O added to a regular As-As bond near the interface of Al2O3 on the As-terminated (001) face of In0.5Ga0.5As, 1.2 Å below the upper Al2O3/As-terminated In0.5Ga0.5As(001) interface (interface 1), in the In0.5Ga0.5As by r2SCAN meta-GGA (remark: one site in one model; the passivant doesn't stay bonded at the defect; the defect moves or rebonds away from this site; not checked against measurements) => binding energy (BE) relative to gas-phase atomic O (E_F − E_VBM = 0 in In0.5Ga0.5As, positive means bound) 5.38 eV, O binding energy relative to the gas-phase atom (positive when bound, E_F midway between the VBM and CBM of In0.5Ga0.5As) 5.57 eV, E_b vs. free O atom (E_F = E_c of In0.5Ga0.5As, > 0 if bound) 5.77 eV